Simulation summary

- the reaction NH3* + O* → NH2* + OH* on Ru(0001) precovered with 7.9 O per nm², 1.02 nm² cell: RPBE//rev-vdW-DF2 (remark: not checked against measurements) ΔEr (each adsorbed species calculated separately) 0.75 eV
- CNH2* → CNH* + H* on the Si-terminated Mo3Si(110) surface: rev-vdW-DF2 (remark: not checked against measurements) ΔEr (each adsorbed species calculated separately) 0.50 eV
- C2H4* + O* -> CH2CH* + OH* on Rh (111): RPBE//rev-vdW-DF2 (remark: not checked against measurements) ΔEr (each adsorbed species calculated separately) 0.42 eV
- CH3Br(ads) → CH3(ads) + Br(ads) on the Mo(321) surface: r²SCAN+rVV10//rev-vdW-DF2 (remark: not checked against measurements) ΔEr (each adsorbed species calculated separately) -2.93 eV